Computed values

1. Mg at the (10-11)[1-210] symmetric tilt grain boundary in hcp Ru, substituting on the most compressed Ru site, one solute atom per 0.66 nm²: DFT (r2SCAN) (remark: this method missed its lab check) impurity segregation energy with respect to the substitutional position in bulk Ru (negative = attractive) -0.30 eV